Calculated properties

| compound | symmetry | system | functional | remark | result |
|---|---|---|---|---|---|
| the gas-phase ligand exchange RuH(O)F3 + AlH3 → RuH2(O)F2 + AlH2F | - | - | ωB97X-D3(BJ) | a species has a lower, rearranged form | Ru-F distance (reacting bond in the first reactant) 1.85 Å; Ru-F Mayer bond order (reacting bond in the first reactant) 0.79; Hirshfeld charge on the Ru in the first reactant 0.88 e |
| third transition state in the aqueous cleavage of the Si-O bond of SiF3-OZr(OH)3 (a cluster model of a silicate of Zr) by OH⁻ | - | 3 further explicit waters, etchant at 1 mol/L, associative path; at this point: Si-O forms and H transfer | ωB97M-V/SMD//B3LYP-D4 | - | Si-O Wiberg bond order (bond to the leaving group) 0.56; intrinsic atomic orbital charge on the central Si 2.00 e; intrinsic atomic orbital charge on the leaving O -0.85 e; Si-O Wiberg bond order (forming bond) 0.04 |
| diamond cubic silicon | Fd3̄m | substitutional germanium adjacent to substitutional tellurium, charge +1, spin 1/2, about C3v symmetry, nucleus: Te with 3 Si at 2.63 to 2.64 Å and 1 Ge at 2.73 Å, part of the defect, 2.73 Å from the atom with the most spin | hybrid DFT (HSE06) | probably depends on the cell's size; sensitive to the k-mesh; the isotropic part lacks core polarization; in a test radical the isotropic part was over 25% off the all-electron value | principal ¹²⁵Te hyperfine value (smallest in size) -3520 MHz; principal ¹²⁵Te hyperfine value (middle in size) -3529 MHz; principal ¹²⁵Te hyperfine value (largest in size) -3529 MHz |
| trigonal tantalum hemicarbide | P3̄m1 | fluorine interstitial, p(HF) = p(H₂) = 1 bar, assuming no compound formation | RPBE on rescaled r²SCAN geometries | not checked against measurements | log10 of the solubility in F atoms per host atom (100 °C) -37.3; log10 of the solubility in F atoms per host atom (400 °C) -23.0; log10 of the solubility in F atoms per host atom (800 °C) -16.4 |